NbAuAl (P63/mmc, no. 194) by HSE06 hybrid DFT => energy of formation -0.32 eV per atom
Au3In2GaO6 (C2/m, no. 12) by SevenNet-l3i5 (machine-learned potential) => energy of formation -1.04 eV per atom
Ga3AlP3N (R3m, no. 160) by DFT (PBEsol) => energy of formation -0.39 eV per atom
WTeCl4 (P-1, no. 2) by rVV10 => energy of formation -0.84 eV per atom
ordered K2S0.5Se0.5 (R-3m, no. 166) by r2SCAN meta-GGA => energy of formation -1.28 eV per atom
ZrNbFe2 (P4/mmm, no. 123) by HSE06 hybrid DFT (remark: doubtful) => energy of formation 0.08 eV per atom
NbTiC (Pmmn, no. 59) by HSE06 hybrid DFT (remark: doubtful: it includes the strain energy of another functional's geometry) => energy of formation -0.66 eV per atom
ZrNbTiN3 (P-3m1, no. 164) by MS-PBEl => energy of formation -1.39 eV per atom
Sn2TiTe6 (R-3, no. 148) by DFT-LDA (remark: doubtful: it includes the strain energy of another functional's geometry) => energy of formation -0.26 eV per atom
BaMnSb (P4/nmm, no. 129) by r2SCAN meta-GGA (remark: not the ground state) => energy of formation -0.68 eV per atom
Mo2Al3 (P4/m) by PET-MAD-S 1.6 (machine-learned potential) => energy of formation -0.21 eV per atom
AgY4Ga3 (P4/mmm, no. 123) by AM05 (remark: doubtful: it includes the strain energy of another functional's geometry) => energy of formation -0.57 eV per atom